When Si: the Si(001) surface with 1 Ge, 1 P and 3 H added, structure 6cfb13 is calculated with r²SCAN, the energy from the start is -3.02 eV.